Computed values

- hexagonal Nb2Ti3N5 (P-6m2): r2SCAN density 6.459 g/cc, average nearest-neighbour interatomic distance 2.177 angstrom, lattice parameter a 2.924 angstrom, cell length c 13.87 angstrom, Ti-site bond length averaged over the 6 nearest neighbours 2.173 angstrom
- tetragonal UPTe (P4/nmm): PBEsol density 9.771 g/cc, average nearest-neighbour interatomic distance 2.861 angstrom, lattice parameter a 4.085 angstrom, cell length c 8.076 angstrom, Te-site bond length averaged over the 5 nearest neighbours 3.152 angstrom
- trigonal InBN2 (P3m1): r2SCAN+rVV10 density 4.856 g/cc, average nearest-neighbour interatomic distance 1.883 angstrom, lattice parameter a 2.698 angstrom, cell length c 25.01 angstrom, In-site bond length averaged over the 3 nearest neighbours 2.207 angstrom
- Ba2Mo2NO5 (P4/mmm): r2SCAN density 7.070 g/cc, average nearest-neighbour interatomic distance 2.166 angstrom, lattice parameter a 4.037 angstrom, cell length c 8.080 angstrom, Ba-site bond length averaged over the 12 nearest neighbours 2.855 angstrom
- monoclinic Y2Ni2CGe2 (C2/m): r2SCAN density 6.619 g/cc, average nearest-neighbour interatomic distance 2.175 angstrom, lattice parameter a 10.73 angstrom, b-axis lattice constant 3.940 angstrom, cell length c 6.812 angstrom, angle between the a and c axes of the conventional cell 128.0 degrees
- orthorhombic AlZrSc5Sn (Amm2): r2SCAN density 4.328 g/cc, average nearest-neighbour interatomic distance 3.087 angstrom, lattice parameter a 5.101 angstrom, b-axis lattice constant 6.316 angstrom, cell length c 11.00 angstrom, Al-site bond length averaged over the 12 nearest neighbours 3.141 angstrom
- In4Bi (Cmce): PBEsol density 7.666 g/cc, average nearest-neighbour interatomic distance 2.987 angstrom, lattice parameter a 11.84 angstrom, b-axis lattice constant 7.143 angstrom, cell length c 6.844 angstrom, smallest separation between any bismuth atom and another atom 3.114 angstrom
- monoclinic Ga5AlAs2Sb4 (C2): r2SCAN density 5.234 g/cc, average nearest-neighbour interatomic distance 2.536 angstrom, lattice parameter a 17.91 angstrom, b-axis lattice constant 5.992 angstrom, cell length c 5.985 angstrom, angle between the a and c axes of the conventional cell 90.03 degrees
- YPd2 (Fd-3m): r2SCAN density 8.931 g/cc
- tetragonal V2TaIr9 (P4/mmm): r2SCAN density 19.67 g/cc, average nearest-neighbour interatomic distance 2.694 angstrom, lattice parameter a 3.841 angstrom, cell length c 11.52 angstrom, Ta-site bond length averaged over the 12 nearest neighbours 2.745 angstrom
- orthorhombic MoCu (Pmma): r2SCAN density 9.692 g/cc, average nearest-neighbour interatomic distance 2.606 angstrom, lattice parameter a 4.363 angstrom, b-axis lattice constant 2.638 angstrom, cell length c 4.749 angstrom, Cu-site bond length averaged over the 12 nearest neighbours 2.681 angstrom
- Au3InSn2 (P6/mmm): PBEsol density 11.12 g/cc, average nearest-neighbour interatomic distance 2.905 angstrom, lattice parameter a 5.746 angstrom, cell length c 4.926 angstrom, Au-site bond length averaged over the 10 nearest neighbours 2.912 angstrom
- Li2OsRuF12 (C2): PBEsol density 4.657 g/cc, average nearest-neighbour interatomic distance 1.898 angstrom, lattice parameter a 10.38 angstrom, b-axis lattice constant 8.469 angstrom, cell length c 4.903 angstrom, angle between the a and c axes of the conventional cell 118.1 degrees
- orthorhombic TaW5Re (Fmm2): r2SCAN density 19.08 g/cc, average nearest-neighbour interatomic distance 2.722 angstrom, lattice parameter a 3.166 angstrom, b-axis lattice constant 4.503 angstrom, cell length c 31.41 angstrom, Re-site bond length averaged over the 8 nearest neighbours 2.729 angstrom
- cubic Y2Zr6SO (Fm-3m): r2SCAN density 5.816 g/cc, average nearest-neighbour interatomic distance 2.501 angstrom, lattice parameter a 9.594 angstrom, Y-site bond length averaged over the 12 nearest neighbours 3.396 angstrom
- Ag3ZrSe4 (Amm2): PBEsol density 5.781 g/cc, average nearest-neighbour interatomic distance 2.520 angstrom
- tetragonal Co2Pb3 (P-4c2): PBEsol density 12.54 g/cc, average nearest-neighbour interatomic distance 2.620 angstrom, lattice parameter a 6.234 angstrom, cell length c 10.08 angstrom, average first-shell bond length around the Pb site 2.661 angstrom
- rhombohedral Zn4P2ClI (R-3m): r2SCAN density 5.150 g/cc, average nearest-neighbour interatomic distance 2.590 angstrom, lattice parameter a 3.788 angstrom, cell length c 37.81 angstrom, average first-shell bond length around the Zn site 2.602 angstrom
- tetragonal Mn4FePtPd4 (P4mm): r2SCAN (remark: not the ground state) density 10.08 g/cc, average nearest-neighbour interatomic distance 2.647 angstrom, lattice parameter a 2.983 angstrom, cell length c 16.59 angstrom, average first-shell bond length around the Pd site 2.839 angstrom
- monoclinic C4H3P3 (Pc): HSE06+D3 density 1.425 g/cc, average nearest-neighbour interatomic distance 1.315 angstrom, lattice parameter a 6.025 angstrom, b-axis lattice constant 4.238 angstrom, cell length c 13.15 angstrom, angle between the a and c axes of the conventional cell 92.33 degrees
- orthorhombic NiAu2Cu5 (Pmmm): r2SCAN density 12.26 g/cc, average nearest-neighbour interatomic distance 2.600 angstrom, lattice parameter a 2.740 angstrom, b-axis lattice constant 5.315 angstrom, cell length c 7.163 angstrom, Au-site bond length averaged over the 12 nearest neighbours 2.644 angstrom
- PuSb (Fm-3m), +2.25% biaxial strain in the (001) plane: PBEsol density 10.08 g/cc, average nearest-neighbour interatomic distance 3.064 angstrom, shortest Sb–neighbor distance in the first coordination shell 3.064 angstrom, maximum first-shell bond length around antimony 3.136 angstrom, strain perpendicular to the (001) plane -0.117 %; vs expt.: unstrained PuSb (fcc, Fm-3m): density = 9.86 g/cm³
- orthorhombic germanium(II) oxide (Cmc2_1): rVV10 density 4.715 g/cc, average nearest-neighbour interatomic distance 1.972 angstrom, lattice parameter a 4.575 angstrom, b-axis lattice constant 4.872 angstrom, cell length c 11.20 angstrom, Ge-site bond length averaged over the 4 nearest neighbours 2.193 angstrom
- Ga4Sb3PS4 (Cm): PBEsol density 4.735 g/cc, average nearest-neighbour interatomic distance 2.378 angstrom, lattice parameter a 9.602 angstrom, b-axis lattice constant 7.591 angstrom, cell length c 8.324 angstrom, angle between the a and c axes of the conventional cell 111.8 degrees
- tetragonal Fe5Ge7 (I4mm): r2SCAN (remark: doubtful) density 7.392 g/cc, average nearest-neighbour interatomic distance 2.389 angstrom, lattice parameter a 7.616 angstrom, cell length c 6.100 angstrom, average first-shell bond length around the Ge site 2.598 angstrom
- Ti2V2C3 (R3m): r2SCAN density 5.210 g/cc, average nearest-neighbour interatomic distance 2.052 angstrom, lattice parameter a 3.009 angstrom, cell length c 28.48 angstrom, average first-shell bond length around the Ti site 2.145 angstrom
- TiS (I41md): r2SCAN density 4.471 g/cc, average nearest-neighbour interatomic distance 2.477 angstrom, lattice parameter a 3.233 angstrom, cell length c 11.36 angstrom, Ti-site bond length averaged over the 6 nearest neighbours 2.479 angstrom; vs expt.: TiS (P63/mmc): density = 4.57 g/cm³ (x-ray)
- monoclinic SrCaAg2O4 (C2/c): HSE06 density 5.825 g/cc, average nearest-neighbour interatomic distance 2.147 angstrom, lattice parameter a 9.823 angstrom, b-axis lattice constant 9.431 angstrom, cell length c 7.034 angstrom, angle between the a and c axes of the conventional cell 134.5 degrees
- NbMnRuGa (F-43m), -1.5% biaxial strain in the (001) plane: PBEsol density 9.749 g/cc, average nearest-neighbour interatomic distance 2.603 angstrom, shortest Nb–neighbor distance in the first coordination shell 2.603 angstrom, maximum first-shell bond length around niobium 2.603 angstrom, strain perpendicular to the (001) plane 1.783 %
- hexagonal Ag3AlB8 (P6/mmm): r2SCAN density 6.016 g/cc, average nearest-neighbour interatomic distance 2.025 angstrom, lattice parameter a 3.018 angstrom, cell length c 15.29 angstrom, Ag-site bond length averaged over the 12 nearest neighbours 2.683 angstrom
- tetragonal CsVSb (P4/nmm): PBEsol density 4.703 g/cc, average nearest-neighbour interatomic distance 2.985 angstrom, lattice parameter a 4.050 angstrom, cell length c 13.16 angstrom, V-site bond length averaged over the 4 nearest neighbours 2.682 angstrom
- tetragonal Cr2Fe2PtNi3 (I4mm): PBEsol density 10.74 g/cc, average nearest-neighbour interatomic distance 2.487 angstrom, lattice parameter a 3.520 angstrom, cell length c 14.64 angstrom, Cr-site bond length averaged over the 12 nearest neighbours 2.516 angstrom